Calculated properties

PET-OMat-S (machine-learned potential) gives a gallium substitutional on zinc (Ga_Zn) in ZnMg2Sb2 (P3m1) (1 out of 9) a substitution energy E_sub of 0.1 eV.

DFT-PBEsol gives a neutral Zr vacancy (site 1 of 2) in Hf2Zr3N5 (I4/mmm) (50-atom cell, from the pure elements) a formation energy of 3.0 eV.

HISS predicts that a (110)-oriented surface of Ga4PtIr3 (P4/mmm) (10.3 Å slab) has a computed E_gap of 0.0 eV.

DFT-HSE06 predicts that a (11-20)-oriented surface of AuLaO (R-3m) (10.1 Å slab) has an electron affinity (EA) of 2.6 eV.

DFT-r2SCAN predicts that SnAuBa (P63/mmc) has a DOS near EF (about ±0.4 eV) of 0.783 states/eV per atom.

DFT-PBEsol predicts that a (311)-oriented surface of L12 InNi3 (5.6 Å slab) has a work function φ of 4.5 eV.

DFT-HSE06 predicts that P substituting for O (site 4 of 5) in RbLaW2O8 (C2/m) (1 in 16) has a computed max. energy gap near EF of 1.435 eV, a computed energy separation between the highest filled and lowest empty states of 1.435 eV and a total magnetization of the cell of 1 μB.

DFT-r2SCAN gives a neutral cadmium monovacancy (V_Cd) (next to 4 S) in ordered CdS0.8Se0.2 (I-4) (30-atom supercell) a mean outward displacement of first-shell atoms from the defect site of -0.044 angstrom and a greatest distance moved by any host atom of 0.061 angstrom.

HSE12s gives a (110)-oriented surface of PbCO2Cl (C2/m) (8.3 Å slab) an electron affinity (EA) of 3.1 eV.

DFT-r2SCAN predicts that TiNb2WCo2 (I4mm) has a computed E_gap of 0.0 eV.

AM05 predicts that a neutral indium monovacancy (V_In) (site 1 of 3) in GaIn2P3 (Pmm2) (24-atom supercell) (remark: doubtful) has a total magnetization of the cell of 0.000 μB and a max. atomic spin moment ms of 0.000 μB.

DFT-PBEsol predicts that a (10-10)-oriented surface of Al4YMg (P-3m1) (14.3 Å slab) has a DOS near EF (about ±0.2 eV) of 0.549 states/eV per atom.

DFT-r2SCAN predicts that FeMn3BC3 (Pm) has a bulk modulus of 181 GPa.

WC predicts that B2NP (Pmc21) has a harmonic mean of the directional hole effective masses of 0.280 mₑ.

HISS predicts that a (110)-oriented surface of GaAgScLa (F-43m) (10.1 Å slab) (remark: doubtful: it includes the strain energy of another functional's geometry) has a surface energy per unit area of 1.1 J m-2.

r2SCAN+SOC predicts that a lutetium substitutional on tin (Lu_Sn) in SnTi3 (Pm-3m) (1 out of 8) has a DOS near EF (about ±0.4 eV) of 1.310 states/eV per atom.